| compound | space group | method | result |
|---|---|---|---|
| Pd4Pt2Sn | C2/m | DFT-r2SCAN | interband imaginary permittivity ε″ at 0.5 eV 110; interband imaginary permittivity ε″ at 0.75 eV 103; interband imaginary permittivity ε″ at 1 eV 66; interband imaginary permittivity ε″ at 1.25 eV 41; interband imaginary permittivity ε″ at 1.5 eV 29; interband imaginary permittivity ε″ at 2 eV 20 |
| InLa3Te6 | #36 | r2SCAN+rVV10 | ΔE(VB1–VB2) 0.13 eV |